According to r2SCAN meta-GGA, Sc2RuAu (P4/mmm) has an interband part of Im ε(ω) at a photon energy of 3 eV of 14 and an interband part of Im ε(ω) at a photon energy of 5 eV of 8.5.